With r²SCAN, we obtain for α-WC a D(E) averaged from about 0.2 eV below to about 0.2 eV above EF of 0.130 states/eV per atom, a direction-averaged Drude plasma frequency of 3.063 eV, an ωp (basal plane) of 3.067 eV, a bare c-axis plasma frequency ωp,c of 3.057 eV, a ρ × λ (directional average) of 29.06 10⁻¹⁶ Ω m² and an in-plane ρλ product of 27.71 10⁻¹⁶ Ω m².
With PBEsol, we obtain for TaWO4 (tantalum tungsten oxide) (No. 187) (+0.75% biaxial strain parallel to (0001)) a D(E) averaged from about 0.2 eV below to about 0.2 eV above EF of 0.484 states/eV per atom.